Calculated properties

wurtzite GaN [P63mc], Pt on Ga's site, charge 0, spin 3/2, about C3v symmetry, nucleus: Ga with 4 N at 1.94 to 1.96 Å, 5.21 Å from the atom with the most spin | PBEsol on HSE06 geometries (remark: the isotropic part lacks core polarization) | ⁶⁹Ga isotropic hyperfine coupling: 4.52 MHz | b(⁶⁹Ga) (axial hf term, A∥ = a + 2b): 0.34 MHz